Formula  System  Functional  Shortest Co-C distance (center to ligand) [Å]  Longest Co-C distance (center to ligand) [Å]  Co-P distance [Å]  Cp-Co-P angle [degrees]
gaseous CoCp(PF3)⁻  doublet, anion of: (cyclopentadienyl)(trifluorophosphine)cobalt  ωB97X-D3(BJ)  2.180  2.308  1.935  173